sphalerite (ZnS), defect pair of a H interstitial defect and a S vacancy, charge +1, atom: S with 4 Zn at 2.25 to 2.37 Å, 3.8 Å from the defect; r2SCAN meta-GGA; ground-state Bader charge of S -0.93 e; change in S Bader charge relative to the perfect crystal 0.01 e